| Crystal | System | Method | Remark | Mean polar displacement of Mg along a [Å] | Mean polar displacement of Mg along b [Å] | Mean polar displacement of Mg along c [Å] | Ionic polarization from formal charges [μC/cm²] |
|---|---|---|---|---|---|---|---|
| rocksalt MgO with 1 Mg replaced by Be in a supercell of 16 formula units | (001) film at -2% biaxial strain, space group Cm, pseudocubic axes a ≤ b | r2SCAN+rVV10 | not checked against measurements; includes local shifts around the defects | 0.012 | 0.012 | 0.020 | 10.1 |
| coherent, periodic multilayer of rock-salt-type MgO and BeO with layers parallel to (001) | 5 and 1 cation planes in turn, stress-free, space group Pmc21, pseudocubic axes a ≤ b | LDA | not checked against measurements; functionals give different space groups | 0.000 | 0.051 | 0.000 | 17.7 |
| rock-salt MgO with 1 Be for Mg in 16 formula units | (001) film clamped to the lattice of NbN, space group Cm, pseudocubic axes a ≤ b | r2SCAN+rVV10 | not checked against measurements; includes local shifts around the defects | 0.031 | 0.031 | 0.011 | 14.6 |
| rocksalt MgO with 8 Mg replaced by Ca in a supercell of 16 formula units | one quasi-random cell, stress-free, space group P1, pseudocubic axes a ≤ b ≤ c | PBEsol | not checked against measurements; includes local shifts around the defects | 0.007 | 0.001 | 0.002 | 0.5 |